r²SCAN gives V5Cr4Mn [P4/mmm] a ΔE$_{f}$ of -0.03 eV per atom.

r²SCAN predicts that ScMgAu$_{4}$ [C2/m, monoclinic] has a ΔE$_{f}$ of -0.66 eV per atom.

r²SCAN gives La$_{6}$Ti$_{2}$O$_{5}$S$_{8}$ [P2$_{1}$/m, monoclinic] a ΔE$_{f}$ of -2.87 eV per atom.

r²SCAN gives Ba$_{2}$Pd$_{3}$Sn$_{5}$ [Ibam, orthorhombic] a ΔE$_{f}$ of -0.71 eV per atom.

r²SCAN predicts that Hf$_{6}$Rh$_{7}$Ga$_{16}$ [Fm-3m, cubic] has a ΔE$_{f}$ of -0.65 eV per atom.

r²SCAN gives LaCuGa$_{6}$ [P4/mmm, tetragonal] a ΔE$_{f}$ of -0.43 eV per atom.

r²SCAN predicts that MnCo4Ga3 [Pmmm] has a ΔE$_{f}$ of -0.20 eV per atom.

r2SCAN+rVV10 predicts that Na$_{2}$Tl$_{3}$InI$_{6}$ [C2/m, monoclinic] has a ΔE$_{f}$ of -0.91 eV per atom.

r2SCAN+rVV10 gives Ni$_{3}$PdTe$_{8}$ [C2/m, monoclinic] a ΔE$_{f}$ of -0.23 eV per atom.

r²SCAN gives Eu2(CO3)2(C2O4)·2H2O [Amm2] a ΔE$_{f}$ of -1.75 eV per atom.

r²SCAN predicts that Y$_{2}$PdZn$_{3}$ [Pmm2, orthorhombic] has a ΔE$_{f}$ of -0.58 eV per atom.

r²SCAN gives La$_{3}$Cu$_{8}$Zn [P3m1, trigonal] a ΔE$_{f}$ of -0.10 eV per atom.

r²SCAN predicts that Mn$_{4}$BiSb$_{3}$ [Pmm2, orthorhombic] has a ΔE$_{f}$ of -0.18 eV per atom.

r²SCAN gives LuPb2 [I4/mmm] a ΔE$_{f}$ of -0.18 eV per atom.

r²SCAN gives Rb2InRhO4 [P-3m1] a ΔE$_{f}$ of -1.46 eV per atom.

r2SCAN+rVV10 predicts that Tl$_{4}$CePu$_{3}$S$_{8}$ [R-3m, rhombohedral] has a ΔE$_{f}$ of -1.56 eV per atom.